Q: What does r2SCAN on r2SCAN+rVV10 geometries give for a surface Si atom (bonded to 3 Si, and to Si of the adsorbate; 0.3 Å below the adsorbate-free surface's top heavy atom) beside intact adsorbed Si2Cl6 on bare Si(100), with buckled dimers (p(2×2)) (coverage 0.85 per nm²) (remark: at best metastable, as a reacted form is lower)?
A: The Bader charge of Si (ground state) is 0.20 e and the Bader charge of Si (with the core hole, counting its charge) is -1.38 e.

Q: What does r2SCAN give for a complex of a magnesium dopant on a silicon site and a magnesium dopant on a silicon site in α-quartz SiO₂ (in the q = 0 charge state)?
A: The Bader charge of Si (one atom 4.4 Å from the defect's centre) is 3.21 e, the Bader charge of O (one atom 4.8 Å from the defect's centre) is -1.64 e and the Bader charge of O (one atom 4.9 Å from the defect's centre) is -1.64 e.